Simulation summary

Calculations on Ca2Co3Au (R-3m) ((10-10) in-plane biaxial strain of +2%, no out-of-plane cell relaxation) with DFT (LDA) yield a DOS near EF (about ±0.2 eV) of 0.899 states/eV per atom, a spin polarization near EF of -63.55 % and a maximum spin magnetic moment on a single atom of 1.406 μB.
With HISS, we obtain for Ti2PtIn (P4/mmm) a DOS near EF (about ±0.2 eV) of 0.842 states/eV per atom and an average Fermi velocity of 3.865 10⁵ m/s.